Si3GeSn2 in P3m1, Al dopant on a Si site (site 5 of 6), 1 in 18
functional: r2SCAN meta-GGA
a-axis length: 4.102 Å
lattice parameter c: 20.73 Å
average of the 4 shortest interatomic distances from the doping site: 2.557 Å
ΔV_atom/V_atom: 0.397 %

AlB6N4P3 in R3m, Ge dopant on a B site (site 2 of 6), 5.56% Ge
functional: r2SCAN meta-GGA
a-axis length: 2.964 Å
lattice parameter c: 51.59 Å
mean dopant–nearest-neighbour distance: 1.855 Å
ΔV_atom/V_atom: 2.798 %

Ta5Nb2MoC8 in C2/m, Sc dopant on a Ta site (site 1 of 4), 1 in 10
functional: r2SCAN meta-GGA
a-axis length: 10.93 Å
b: 6.308 Å
lattice parameter c: 6.312 Å
average of the 6 shortest interatomic distances from the doping site: 2.266 Å
ΔV_atom/V_atom: 0.385 %

Pb5SSe3Te in Cm
functional: r2SCAN meta-GGA
a-axis length: 14.53 Å
b: 4.388 Å
lattice parameter c: 10.77 Å

ScNi2Ge3 in Fmmm, Pt substituting for Ni (5-fold site), 1 in 8
functional: r2SCAN meta-GGA
a-axis length: 5.622 Å
b: 5.623 Å
lattice parameter c: 24.08 Å
average of the 5 shortest interatomic distances from the doping site: 2.437 Å
ΔV_atom/V_atom: 2.521 %

MgMoF6 in P-31c
functional: r2SCAN meta-GGA
a-axis length: 4.973 Å
lattice parameter c: 9.468 Å

Mo2Rh3Co3 in P-6m2, Mn dopant on a Co site, 1 in 9
functional: r2SCAN meta-GGA
a-axis length: 5.317 Å
lattice parameter c: 4.267 Å
average of the 12 shortest interatomic distances from the doping site: 2.674 Å
ΔV_atom/V_atom: 0.969 %

fergusonite YNbO4 in C2/c, Co substituting for Nb, 1 in 4
functional: r2SCAN meta-GGA
a-axis length: 7.300 Å
b: 11.01 Å
lattice parameter c: 5.160 Å
average of the 4 shortest interatomic distances from the doping site: 1.744 Å
ΔV_atom/V_atom: 0.043 %

InGa3Al2Sb6 in C2
functional: r2SCAN meta-GGA
a-axis length: 6.217 Å
b: 18.67 Å
lattice parameter c: 6.211 Å

inverse Heusler Mn2RuSn
functional: r2SCAN meta-GGA
remark: doubtful: the run may have ended in a false, metastable or unconverged electronic or spin state
a-axis length: 6.309 Å

MgZn5Te6 in P3m1, Ga dopant on a Zn site (site 2 of 5), 1 in 15
functional: r2SCAN meta-GGA
a-axis length: 4.367 Å
lattice parameter c: 21.59 Å
average of the 4 shortest interatomic distances from the doping site: 2.787 Å
ΔV_atom/V_atom: 1.055 %

Cd3Sn4HgTe8 in C2/m, In dopant on a Sn site (site 1 of 2), 1 in 8
functional: r2SCAN meta-GGA
a-axis length: 15.11 Å
b: 8.824 Å
lattice parameter c: 7.636 Å
average of the 6 shortest interatomic distances from the doping site: 3.075 Å
ΔV_atom/V_atom: -0.473 %